Computed values

Compound & Symmetry & Functional & Remark & Result & measured \\
\hline
LaUO4 & C2/c & DFT (PBE) & - & max. atomic moment 0.84 μB; magnetisation μ_0M 0.13 T; lowest energy among non-FM spin configurations, referenced to FM 3 meV per magnetic atom & - \\
tetragonal MgAlCrO4 & P4122 & r2SCAN+U & - & max. atomic moment 2.45 μB; magnetisation μ_0M 0.00 T; lowest energy among non-FM spin configurations, referenced to FM -16 meV per magnetic atom & - \\
NaLiMn2O4 & C2/m & r2SCAN+rVV10 & - & max. atomic moment 3.18 μB; magnetisation μ_0M 0.00 T; lowest energy among non-FM spin configurations, referenced to FM -80.7 meV per magnetic atom & - \\
laihunite (Fe3Si2O8) & - & r2SCAN meta-GGA & - & max. atomic moment 3.79 μB; magnetisation μ_0M 0.00 T; lowest energy among non-FM spin configurations, referenced to FM -83 meV per magnetic atom & - \\
tetragonal SrFeReN4 & P-42c & r2SCAN meta-GGA & - & max. atomic moment 3.28 μB; magnetisation μ_0M 0.00 T; lowest energy among non-FM spin configurations, referenced to FM -231 meV per magnetic atom & - \\
triclinic Fe5Ti3O12 & P1 & r2SCAN+U & - & max. atomic moment 3.89 μB; magnetisation μ_0M 0.67 T; lowest energy among non-FM spin configurations, referenced to FM -57 meV per magnetic atom & - \\
Ca2Sc3Ge2Si2 & P21/c & DFT (PBE) & - & max. atomic moment 0.16 μB; magnetisation μ_0M 0.04 T; magnitude of the spin polarisation P at the Fermi energy 8 %; lowest energy among non-FM spin configurations, referenced to FM 7 meV per magnetic atom & - \\
gamma2-Mn5Al8 & - & r2SCAN meta-GGA & - & max. atomic moment 3.19 μB; magnetisation μ_0M 0.00 T; magnitude of the spin polarisation P at the Fermi energy 0.0 %; lowest energy among non-FM spin configurations, referenced to FM -30 meV per magnetic atom & - \\
NaRuO2 & C2/m & r2SCAN meta-GGA & - & max. atomic moment 0.65 μB; magnitude of the spin polarisation P at the Fermi energy 100 % & - \\
tetragonal CrVO4 & I41md & r2SCAN+U & - & max. atomic moment 2.30 μB; magnetisation μ_0M 0.60 T; lowest energy among non-FM spin configurations, referenced to FM 19 meV per magnetic atom & CrVO4 (Cmcm): ordered moment = 2.1 μB (for Cr, 4.2 K) \\
orthorhombic TlMnZrF7 & Cmcm & r2SCAN+U & the magnetic order is undecided & max. atomic moment 4.30 μB; magnetisation μ_0M 0.38 T; lowest energy among non-FM spin configurations, referenced to FM 0.0 meV per magnetic atom & - \\
trigonal NaLiCoS2 & P3m1 & r2SCAN+rVV10 & - & max. atomic moment 2.31 μB; magnetisation μ_0M 0.00 T; lowest energy among non-FM spin configurations, referenced to FM -65 meV per magnetic atom & - \\
KCr2OF5 & P4/mmm & r2SCAN+U & - & max. atomic moment 2.30 μB; magnetisation μ_0M 0.00 T; lowest energy among non-FM spin configurations, referenced to FM -98 meV per magnetic atom & - \\
CrPSe2S & Fdd2 & DFT (PBE) & - & max. atomic moment 2.76 μB; magnetisation μ_0M 0.31 T; lowest energy among non-FM spin configurations, referenced to FM 36 meV per magnetic atom & - \\
monoclinic MnCl2·2H2O & C2/m & r2SCAN+rVV10 & - & max. atomic moment 4.16 μB; magnetisation μ_0M 0.00 T; lowest energy among non-FM spin configurations, referenced to FM -7 meV per magnetic atom & - \\
orthorhombic Li2Mn2OS2 & Cmce & r2SCAN meta-GGA & - & max. atomic moment 3.92 μB; magnetisation μ_0M 0.00 T; lowest energy among non-FM spin configurations, referenced to FM -164 meV per magnetic atom & - \\
cubic TiFeRu2 & Fm-3m & DFT (PBE) & - & max. atomic moment 3.01 μB; magnetisation μ_0M 0.83 T; magnitude of the spin polarisation P at the Fermi energy 68 %; lowest energy among non-FM spin configurations, referenced to FM 56 meV per magnetic atom & - \\
LiCdFeF6 & P-31c & r2SCAN+U & - & max. atomic moment 4.09 μB; magnetisation μ_0M 0.00 T; lowest energy among non-FM spin configurations, referenced to FM -1 meV per magnetic atom & - \\
rhombohedral SrCl3 & R-3m & DFT (PBE) & - & max. atomic moment 0.33 μB; magnetisation μ_0M 0.12 T; magnitude of the spin polarisation P at the Fermi energy 99 %; lowest energy among non-FM spin configurations, referenced to FM 0.0 meV per magnetic atom & - \\
MnGeF7 & P21 & r2SCAN+U+rVV10 & the magnetic order is undecided & max. atomic moment 3.27 μB; magnetisation μ_0M 0.47 T; lowest energy among non-FM spin configurations, referenced to FM 0.0 meV per magnetic atom & - \\
orthorhombic Cu2ZnO3 & F222 & r2SCAN meta-GGA & - & max. atomic moment 0.61 μB; magnetisation μ_0M 0.00 T; lowest energy among non-FM spin configurations, referenced to FM -26 meV per magnetic atom & - \\
rhombohedral KFe2AsO5 & R3 & r2SCAN meta-GGA & the magnetic order is undecided & max. atomic moment 3.89 μB; magnetisation μ_0M 0.00 T; lowest energy among non-FM spin configurations, referenced to FM -224 meV per magnetic atom & - \\
triclinic Na13Ni7O20 & P1 & r2SCAN+U & - & max. atomic moment 1.07 μB; magnetisation μ_0M 0.00 T; lowest energy among non-FM spin configurations, referenced to FM -8 meV per magnetic atom & - \\
rhombohedral NaCuNiF6 & R3 & r2SCAN meta-GGA & - & max. atomic moment 1.42 μB; magnetisation μ_0M 0.00 T; lowest energy among non-FM spin configurations, referenced to FM -240.9 meV per magnetic atom & - \\